At the HSE level, Re(Ti) in tetragonal strontium titanium oxide (I4/mcm, no. 140) (charge +2, spin 1/2, about C1 symmetry, nucleus: Sr with 12 O at 2.64 to 2.94 Å, 3.43 Å from the atom with the most spin) (remark: some of the distortion may be the host's own; the isotropic part lacks core polarization) shows an isotropic ⁸⁷Sr hyperfine coupling a of -0.51 MHz and an axial ⁸⁷Sr hyperfine coupling b (A∥ = a + 2b) of -0.13 MHz.
According to HSE, a Sr(Hf)-Y(Hf) pair in ordered Hf0.5Zr0.5O2 (Pc, no. 7) (polar orthorhombic phase, Hf and Zr in alternate (001) planes, charge 0, spin 1/2, about C1 symmetry, nucleus: Sr with 8 O at 2.34 to 2.86 Å, part of the defect, 2.45 Å from the atom with the most spin) (remark: a lower, rearranged state exists; the isotropic part lacks core polarization) has an isotropic ⁸⁷Sr hyperfine coupling a of 0.61 MHz and an axial ⁸⁷Sr hyperfine coupling b (A∥ = a + 2b) of -0.65 MHz.
According to r2SCAN on HSE06 geometries, a F(O)-Sr(Hf) pair in ferroelectric orthorhombic hafnium dioxide (charge 0, spin 1/2, on the O site with 3 Hf at a mean 2.10 Å, about C1 symmetry, nucleus: Sr with 7 O at 2.31 to 3.04 Å and 1 F at 2.44 Å, part of the defect, 2.33 Å from the atom with the most spin) (remark: this charge is never the stable one; the electron may be partly the host's own; the isotropic part lacks core polarization) has an isotropic ⁸⁷Sr hyperfine coupling a of -23.6 MHz and an axial ⁸⁷Sr hyperfine coupling b (A∥ = a + 2b) of -7.14 MHz.